Compound  Theory  Remark  Result
a-ZnO-SiO<sub>2</sub>-WO<sub>3</sub> (21 mol% SiO<sub>2</sub> and 20 mol% WO<sub>3</sub>, balance ZnO)  r²SCAN+rVV10  a learned potential made the glass  average Born dynamical charge of oxygen -1.86 e; average Born dynamical charge of silicon 3.33 e; average Born dynamical charge of tungsten 4.84 e; average Born dynamical charge of zinc 2.23 e
a-Si<sub>0.55</sub>Zr<sub>0.25</sub>Ti<sub>0.2</sub>O<sub>2</sub>  r²SCAN+rVV10  a learned potential made the glass  average Born dynamical charge of oxygen -2.01 e; average Born dynamical charge of silicon 3.57 e; average Born dynamical charge of titanium 4.34 e; average Born dynamical charge of zirconium 4.74 e
amorphous Ge23Ga17Se60  r²SCAN+rVV10  a learned potential made the glass  average Born dynamical charge of gallium 2.47 e; average Born dynamical charge of germanium 2.37 e; average Born dynamical charge of selenium -1.61 e
amorphous Si57Zr22Mg21 oxynitride with 5% N  r²SCAN+rVV10  a learned potential made the glass  average Born dynamical charge of magnesium 2.12 e; average Born dynamical charge of nitrogen -2.24 e; average Born dynamical charge of oxygen -1.89 e; average Born dynamical charge of silicon 3.31 e; average Born dynamical charge of zirconium 4.57 e
a-SiO<sub>2</sub>-SrO (40 mol% SrO, balance SiO<sub>2</sub>)  r²SCAN+rVV10  a learned potential made the glass  average Born dynamical charge of oxygen -1.75 e; average Born dynamical charge of silicon 3.05 e; average Born dynamical charge of strontium 2.43 e
a-Nb<sub>2</sub>O<sub>5</sub>-Ta<sub>2</sub>O<sub>5</sub>-TiO<sub>2</sub> (33.9 mol% Nb<sub>2</sub>O<sub>5</sub> and 23.6 mol% Ta<sub>2</sub>O<sub>5</sub>, balance TiO<sub>2</sub>)  r²SCAN+rVV10  a learned potential made the glass  average Born dynamical charge of niobium 6.18 e; average Born dynamical charge of oxygen -2.52 e; average Born dynamical charge of tantalum 6.51 e; average Born dynamical charge of titanium 5.13 e
a-Al<sub>0.58</sub>La<sub>0.42</sub>O<sub>x</sub>N<sub>y</sub> (N/(N+O) = 0.47)  r²SCAN+rVV10  a learned potential made the glass  average Born dynamical charge of aluminum 2.52 e; average Born dynamical charge of lanthanum 3.99 e; average Born dynamical charge of nitrogen -2.76 e; average Born dynamical charge of oxygen -2.42 e
a-Si<sub>0.86</sub>Y<sub>0.14</sub>O<sub>x</sub>N<sub>y</sub> (N/(N+O) = 0.72)  r²SCAN+rVV10  a learned potential made the glass  average Born dynamical charge of nitrogen -2.42 e; average Born dynamical charge of oxygen -2.08 e; average Born dynamical charge of silicon 3.23 e; average Born dynamical charge of yttrium 3.70 e